Calculated properties

hexagonal vanadium diboride; B3LYP; aggregate shear modulus 249 GPa; isotropic Young's modulus 581 GPa; Poisson's ratio (polycrystalline average) 0.169; stiffness matrix element C11 714 GPa; stiffness matrix element C12 128 GPa; stiffness matrix element C13 110 GPa [measured: Young's modulus 510 GPa]
spinel Mn ferrite; PBE; aggregate shear modulus 50.5 GPa; isotropic Young's modulus 136 GPa; Poisson's ratio (polycrystalline average) 0.351; stiffness matrix element C11 197 GPa; stiffness matrix element C12 129 GPa; stiffness matrix element C13 129 GPa